Relaxed structures from a DFT study of these cases:
- cleavage on the (11-22) plane of Ru (P63/mmc)
- the (11-22) surface of Ru (P63/mmc); cut between atomic planes 1.14 Å apart

They can include metastable forms, forms that only their symmetry keeps from distorting, and reference structures, such as a clean host or a free molecule. Many lattices were held, and may come from another functional. Learned potentials proposed many of the starting structures, and made any amorphous part.

A slab (28 Ru atoms), relaxed in r2SCAN with the first 6 atoms held:
28
Lattice="4.6838 0 0 0 5.0461 0 0 0 28.5" pbc="T T F"
Ru 0.781 0.873 13.099
Ru 1.561 3.396 13.099
Ru 3.123 0.149 14.241
Ru 3.903 2.672 14.241
Ru 1.561 1.947 15.382
Ru 0.781 4.47 15.382
Ru 0.725 0.111 6.463
Ru 3.932 1.945 7.429
Ru 3.135 4.509 7.477
Ru 1.574 1.265 8.503
Ru 0.788 3.795 8.52
Ru 3.905 0.533 9.663
Ru 3.115 3.035 9.679
Ru 0.783 2.324 10.831
Ru 1.561 4.846 10.809
Ru 3.123 1.591 11.957
Ru 3.905 4.125 11.962
Ru 3.903 1.23 16.525
Ru 3.121 3.742 16.519
Ru 1.559 0.497 17.651
Ru 0.781 3.021 17.673
Ru 3.121 2.288 18.819
Ru 3.91 4.832 18.802
Ru 0.768 1.556 19.978
Ru 1.554 4.072 19.962
Ru 3.89 3.357 21.004
Ru 3.093 0.875 21.053
Ru 1.617 2.709 22.018

A slab (28 Ru atoms), relaxed in r2SCAN with the first 8 atoms held:
28
Lattice="4.6838 0 0 0 5.0461 0 0 0 27.3" pbc="T T F"
Ru 3.123 1.598 11.958
Ru 3.903 4.121 11.958
Ru 0.781 0.873 13.099
Ru 1.561 3.396 13.099
Ru 3.123 0.149 14.241
Ru 3.903 2.672 14.241
Ru 1.561 1.947 15.382
Ru 0.781 4.47 15.382
Ru 0.813 0.179 6.393
Ru 1.529 2.702 6.393
Ru 3.888 1.982 7.379
Ru 3.138 4.505 7.379
Ru 1.583 1.244 8.539
Ru 0.759 3.767 8.539
Ru 3.891 0.537 9.666
Ru 3.134 3.06 9.666
Ru 0.778 2.309 10.827
Ru 1.563 4.832 10.827
Ru 3.905 1.236 16.513
Ru 3.12 3.759 16.513
Ru 1.549 0.485 17.674
Ru 0.793 3.008 17.674
Ru 3.101 2.301 18.801
Ru 3.924 4.824 18.801
Ru 0.796 1.563 19.961
Ru 1.546 4.086 19.961
Ru 3.155 0.843 20.947
Ru 3.871 3.366 20.947
